When the reaction SiFCH3* → CH3* + SiF* on W(110) is calculated with RPBE//rev-vdW-DF2 (remark: not checked against measurements), the reaction energy for separately adsorbed reactants and products is -0.64 eV.